Within r2SCAN, an O atom (bonded to 2 In and 2 Zn; 3.42 Å from the defect) at an O vacancy holding one H (charge -1; as H on metal; the missing O was bonded to 2 In and 1 Ga; nearest metals In at 1.9 Å, Ga at 1.9 Å, In at 2.1 Å, Zn at 3.9 Å and Zn at 3.9 Å) in low-density amorphous InGaZnO4 (5.53 g/cm³) (remark: not checked against measurements; a learned potential made the glass; metals trap two of the electrons, and in HSE06 such forms are almost never as stable as charge +1; without the cell's charged background, about 0.2 eV higher per unit of positive charge; with the core hole its sign may differ) is found to have an initial-state ΔBE(O 1s) vs. the O mean in the defect-free film of -0.23 eV and a change in the atom's initial-state O 1s binding energy on introducing the defect of -0.06 eV.